First-principles data

O vacancy with added F near the amorphous SiO₂/amorphous InGaZnO₄ interface (model 2), 1.7 Å into the amorphous SiO2 from interface 1; HSE (remark: one site in one model; includes a wider rearrangement of the stack; a nearby site is lower; a lower state of another sort isn't counted; not checked against measurements); binding energy (positive if bound) relative to interstitial F 5.4 Å into the amorphous SiO2 (Fermi level at the VBM of amorphous InGaZnO4) 2.61 eV; binding energy (positive if bound) relative to interstitial F 5.4 Å into the amorphous SiO2 (Fermi level at mid-gap of amorphous InGaZnO4) 3.92 eV